DFT results

| Formula | Space group | System | Functional | Remark | Result |
|---|---|---|---|---|---|
| BaSrPtSi (112̄0) surface | R3m, No. 160 | 8.5 Å thin film | PET-MAD-S 1.6 (machine-learned potential) | - | E_surf 0.6 J m-2 |
| InSe3 | P1 | - | PET-OMat-S+D3(BJ) (machine-learned potential) | - | average volume per atom 28 A^3/atom |
| Ba2CaMoO6 | C2/m | (010) surface, 8.8 Å film | r²SCAN | - | valence band maximum below the vacuum level 5.3 eV |
| PtTe | R3̄m, No. 166 | Te-site I, sublattice concentration 1/26 | HSE06+D3(BJ) | - | average DOS within approximately ±0.4 eV of the Fermi level 0.361 states/eV per atom |
| NiAs-type AlAs | P63/mmc | Co substituting for Al, 1 in 18 | r²SCAN | - | cell length a 3.755 angstrom; c lattice constant 5.839 angstrom; average nearest-neighbor distance at the 6-coordinate dopant site 2.536 angstrom; relative change in volume per atom -1.402 % |
| strontium molybdate(VI) | P2₁/c, No. 14 | Mo-site Ta, sublattice concentration 1/4 | HSE | - | cell length a 7.233 angstrom; unit-cell parameter b 7.418 angstrom; c lattice constant 8.711 angstrom; average nearest-neighbor distance at the 4-coordinate dopant site 1.883 angstrom; relative change in volume per atom 2.577 % |
| Ti₅WGe₂Si₂ (010) surface | Cmmm, No. 65 | 4.4 Å thin film | HSE | doubtful: it includes the strain energy of another functional's geometry | E_surf 1.3 J m-2 |
| Sc4BiTeS2 | Pmmm | - | r²SCAN | - | mean separation ⟨d⟩ between tellurium and its 6 closest neighbors 2.812 angstrom |